Calculated properties

Compound & Space group & Theory & Result \\
\hline
Co3ScGeC & P6/mmm & DFT-r2SCAN & 3d-projected electron count per Sc site in the occupied bands 1.9; centroid of the occupied Sc 3d PDOS (E_F = 0) -2.61 eV; 3d-projected electron count per Co site in the occupied bands 7.9; centroid of the occupied Co 3d PDOS (E_F = 0) -2.31 eV; 4s-projected electron count per Ge site in the occupied bands 1.4; centroid of the occupied Ge 4s PDOS (E_F = 0) -10.16 eV \\
ZnHg2Mg3Gd3 & P-62m & DFT-r2SCAN & 5d-projected electron count per Gd site in the occupied bands 2.6; centroid of the occupied Gd 5d PDOS (E_F = 0) -1.66 eV; 4f-projected electron count per Gd site in the occupied bands 7.0; centroid of the occupied Gd 4f PDOS (E_F = 0) -5.81 eV; 5d-projected electron count per Hg site in the occupied bands 9.8; centroid of the occupied Hg 5d PDOS (E_F = 0) -7.81 eV \\
Pu2HCl3 & C2/m & r2SCAN+U & 6d-projected electron count per Pu site in the occupied bands 1.4; centroid of the occupied Pu 6d PDOS (E_F = 0) -4.58 eV; 5f-projected electron count per Pu site in the occupied bands 5.6; centroid of the occupied Pu 5f PDOS (E_F = 0) -1.30 eV; 1s-projected electron count per H site in the occupied bands 1.1; centroid of the occupied H 1s PDOS (E_F = 0) -4.84 eV \\
C23H13Cl2NO & P-1 & r2SCAN+rVV10 & 2p-projected electron count per C site in the occupied bands 2.7; DOS-weighted average of E − E_VBM over occupied C 2p states -5.38 eV; 1s-projected electron count per H site in the occupied bands 0.7; DOS-weighted average of E − E_VBM over occupied H 1s states -6.52 eV; 2p-projected electron count per O site in the occupied bands 4.6; DOS-weighted average of E − E_VBM over occupied O 2p states -5.45 eV \\
PtBiSrO6 & P312 & DFT-r2SCAN & 2p-projected electron count per O site in the occupied bands 4.9; centroid of the occupied O 2p PDOS (E_F = 0) -2.74 eV \\
Ni4MgCa2As3 & P-4m2 & DFT-r2SCAN & 3d-projected electron count per Ni site in the occupied bands 9.0; centroid of the occupied Ni 3d PDOS (E_F = 0) -1.87 eV; 4s-projected electron count per As site in the occupied bands 1.7; centroid of the occupied As 4s PDOS (E_F = 0) -11.89 eV; 4p-projected electron count per As site in the occupied bands 4.3; centroid of the occupied As 4p PDOS (E_F = 0) -4.10 eV \\
GaAg & P-6m2 & DFT-r2SCAN & 4d-projected electron count per Ag site in the occupied bands 9.8; centroid of the occupied Ag 4d PDOS (E_F = 0) -5.51 eV; 4s-projected electron count per Ga site in the occupied bands 1.3; centroid of the occupied Ga 4s PDOS (E_F = 0) -6.20 eV; 4p-projected electron count per Ga site in the occupied bands 2.2; centroid of the occupied Ga 4p PDOS (E_F = 0) -4.10 eV \\
BeIr5Mg2B2 & P4/mbm & DFT-r2SCAN & 5d-projected electron count per Ir site in the occupied bands 8.1; centroid of the occupied Ir 5d PDOS (E_F = 0) -3.07 eV; 2p-projected electron count per B site in the occupied bands 2.6; centroid of the occupied B 2p PDOS (E_F = 0) -5.26 eV \\